First-principles data

Calculations on chromium at the tantalum position in anosovite-type Ta3N5 (8f Wyckoff site, 6 N neighbours, mean distance 2.09 Å) with G0W0 from r²SCAN + r²SCAN relaxation energies (remark: less sure for a partly filled d or f shell; a charge may not be stable; not converged with the cell's size; not checked against measurements) yield a (+/0) CTL above the VBM of 0.72 eV.
With HSE, we obtain for ruthenium at the gallium position in wurtzite GaN (P63mc) (remark: less sure for a partly filled d or f shell; a lower state may be missing; the host's gap may be too narrow) a (2+/+) CTL above the VBM of 0.49 eV, a (2+/+) CTL below the CBM of 2.72 eV, a (+/0) CTL above the VBM of 2.46 eV, a (+/0) CTL below the CBM of 0.75 eV, a (0/-) CTL above the VBM of 2.92 eV and a (0/-) CTL below the CBM of 0.30 eV.
Calculations on ruthenium at the molybdenum position in 3R-MoS2 with r²SCAN+rVV10 with HSE06 band edges (remark: less sure for a partly filled d or f shell; a charge may not be stable) yield a (2+/+) CTL above the VBM of 0.02 eV and a (2+/+) CTL below the CBM of 1.41 eV.
Calculations on the complex formed by hydrogen in an interstitial position and fluorine at the oxygen position in ordered Hf0.5Zr0.5O2 (Pc) (ordered alloy, lowest-energy configuration for each charge state) with r²SCAN (remark: the pair may not be bound; not checked against measurements) yield a (2+/0) CTL above the VBM of 2.99 eV, a ∂(ε(+2/0) − E_VBM)/∂P of -1 meV/GPa and a pressure coefficient of the energy separation from the (+2/0) level up to the CBM of 14 meV/GPa.